DFT results

HSE06 run on hexagonal Ta4AuSiC2(11-20) surface in P-6m2, 4.8 Å slab finished: electron work function = 4.12 eV
HSE12s run on tetragonal HfPd2Ag(110) surface in P4/mmm, 4.8 Å slab finished: electronic DOS in a window of about ±0.2 eV centered on the Fermi energy = 0.368 states/eV per atom
PBEsol run on hexagonal TiZnGa(11-20) surface in P-6m2, 12.5 Å slab finished: surface energy = 1.63 J m-2
r²SCAN+rVV10 run on Fe2PtPdNi2 in P4/mmm, (110) surface, 5.6 Å film finished: surface energy = 2.38 J m-2
r²SCAN run on orthorhombic LaAl in Cmcm finished: bulk modulus = 54 GPa
MS0 run on hexagonal SrPt2Si(11-20) surface in P6222, 10.3 Å slab finished: electron work function = 3.72 eV
HSE06 run on Cs2GeP2 in Ibam, Al substituting for Ge, 1 in 6 finished: computed widest band gap in the vicinity of the Fermi level = 1.794 eV, computed E_LUMO − E_HOMO = 0.000 eV
r²SCAN run on Ti2V2C3N in R-3m, (11-20) surface, 7.4 Å film finished: electron work function = 3.83 eV
r²SCAN+rVV10 run on tetragonal Sc4FeCo3(100) surface in I4/mmm, 10.8 Å slab (remark: doubtful: it includes the strain energy of another functional's geometry) finished: surface energy = 1.72 J m-2
PBEsol run on trigonal InAl2NAs2(11-20) surface in P3m1, 3.9 Å slab finished: electron affinity (EA) = 3.69 eV
PBEsol run on tetragonal La4CoBi2(100) surface in I4/mmm, 5.0 Å slab finished: electron work function = 2.77 eV
HSE06 run on Ba2Rh3PdSb4 in C222, Ge substituting for Sb (site 2 of 3), 1 in 12 finished: substitution energy E_sub = 0.58 eV